Simulation summary

r²SCAN run on wurtzite GaN in P63mc, interstitial Ti, in its lowest form at each charge (remark: not checked against measurements) finished: transition level above valence band (+3/+2) = 1.40 eV, pressure coefficient of the transition level's height above the valence band (+3/+2) = -13 meV/GPa, pressure coefficient of the transition level's depth below the conduction band (+3/+2) = 48 meV/GPa